[r²SCAN] FeHf4S8 (C2/m): volume per atom = 20.3 Å³/atom
[r2SCAN+rVV10] Na2TlCl3 (Pmc21, orthorhombic): conduction-band effective mass = 0.76 m₀